Q: What does DFT (PBEsol) give for BaCoF4 (space group Cmc2_1) ((001) in-plane biaxial strain of +1%)?
A: The magnetic moment per atom is 0.5 Bohr magnetons per atom.